Computed values

crystal  symmetry  case  theory  remark  electron band mass [m0]
ordered Ta0.5Nb0.5PO5  P4mm  -  PBEsol  doubtful  1.51
ordered In0.5Al0.25Ga0.25S0.5Se0.5  Pm  -  PBE+D3(BJ)  -  0.16
Mg2ZnHgSeTe3  Aem2  -  mBJ  -  0.19
SnZnSe2  R3m  -  PBE+D3(BJ)  -  0.34
Hf3ZrO8  P1  -  r²SCAN  -  1.41
ordered CaMg0.5Cd0.5F4  Pmm2  -  PBEsol  -  0.61
ScCl3  R-3  two-dimensional (2D) nanosheet, 1 ML  PBE+D3(BJ)  -  2.23
YScInN3  Pmmm  -  LDA  -  0.26
Sr2HfGeO6  Fm-3m  -  PBEsol  -  0.37
CuTe2Cl  P2_1/c  two-dimensional (2D) nanosheet, 2-layer slab  LDA  -  2.72
SrCaScVO6  I-4  -  LAK  doubtful  1.30
Pb2SbAs3O12  P312  -  LDA  -  0.37
ordered Mg0.25Zn0.75SiN2  P1  -  BLYP  -  0.32
ordered Al0.8In0.2As0.6Sb0.4  Cm  -  PBEsol  -  0.08
I-Cu2WS4  -  two-dimensional (2D) nanosheet, 3-layer slab  LDA  -  0.58
SnPb3I8  P-3m1  -  LDA  -  0.28